Simulation summary

At the r²SCAN level, In-for-Mo substitution in amorphous MoN (mean over sites) (remark: not checked against measurements; a learned potential made the glass; only 2 sites gave a value; sites were chosen for an easy hop of the host's atom) shows a binding energy to a neighbouring Mo vacancy (positive if they attract) of 1.18 eV.

At the r²SCAN level, B-for-Mo substitution in amorphous MoN (mean over sites) (remark: not checked against measurements; a learned potential made the glass; only 1 site gave a value; sites were chosen for an easy hop of the host's atom) shows a binding energy to a neighbouring Mo vacancy (positive if they attract) of 0.99 eV.

According to r²SCAN, Ge on Mo's site in amorphous MoN (mean over sites) (remark: not checked against measurements; a learned potential made the glass; sites were chosen for an easy hop of the host's atom) has a binding energy to a neighbouring Mo vacancy (positive if they attract) of 0.46 eV.